DFT results

gaseous SiH3(iPr-amd)⁻, doublet, anion of: (N,N'-diisopropylacetamidinato)silane by ωB97X-D3(BJ) (remark: the ion is at best metastable) => zero point energy (ZPE) 7.274 eV
gaseous SiOBr2, name: dibromooxosilicon by ωB97X-D3(BJ) => zero point energy (ZPE) 0.177 eV
gaseous RuH3⁺, triplet, rearranged, cation of: ruthenium trihydride by ωB97X-D3(BJ) => zero point energy (ZPE) 0.561 eV
gaseous CuCp(CNMe)⁻, doublet, anion of: (cyclopentadienyl)(methyl isocyanide)copper by ωB97X-D3(BJ) (remark: the ion is at best metastable) => zero point energy (ZPE) 3.467 eV
gaseous WOBr4⁻, doublet, anion of: tetrabromooxotungsten by ωB97X-D3(BJ) => zero point energy (ZPE) 0.183 eV, smallest harmonic wavenumber 27 cm⁻¹, largest harmonic wavenumber 1086 cm⁻¹
gaseous Sn(OH)(dmap)⁺, doublet, cation of: (1-dimethylamino-2-propoxo)(hydroxo)tin by ωB97X-D3(BJ) => zero point energy (ZPE) 5.105 eV
gaseous GeCl2(OMe)⁻, singlet, anion of: dichloro(methoxo)germanium by ωB97X-D3(BJ) => zero point energy (ZPE) 1.196 eV, smallest harmonic wavenumber 72 cm⁻¹, largest harmonic wavenumber 3070 cm⁻¹
gaseous AlMe2(SiH3), name: dimethyl(silyl)aluminium by ωB97X-D3(BJ) => zero point energy (ZPE) 2.595 eV
gaseous Mn(MeCp)⁻, sextet, anion of: (methylcyclopentadienyl)manganese by ωB97X-D3(BJ) => zero point energy (ZPE) 3.007 eV
gaseous MoCl4(NEtMe)⁺, singlet, cation of: tetrachloro(ethylmethylamido)molybdenum by ωB97X-D3(BJ) (remark: the ion is at best metastable) => zero point energy (ZPE) 3.197 eV
gaseous Mo(NtBu)Me2⁺, doublet, cation of: (tert-butylimido)dimethylmolybdenum by ωB97X-D3(BJ) => zero point energy (ZPE) 5.389 eV
gaseous Ir(CO)(NO)⁺, doublet, cation of: carbonyl(nitrosyl)iridium by ωB97X-D3(BJ) => zero point energy (ZPE) 0.431 eV, smallest harmonic wavenumber 47 cm⁻¹, largest harmonic wavenumber 2283 cm⁻¹